At the DFT (LDA) level, Ir substituting for Pd (Ir$_{Pd}$) in Cs$_{2}$PdSb$_{2}$ (C2/c, no. 15) (1/6 substitution) (remark: doubtful: it includes the strain energy of another functional's geometry) shows a substitutional energy of 1.72 eV.
According to DFT-r2SCAN, Cd substituting for Tl (Cd$_{Tl}$) in TlO$_{4}$Br (Pnma, no. 62) (1/4 substitution) (remark: doubtful) has a substitutional energy of 0.98 eV.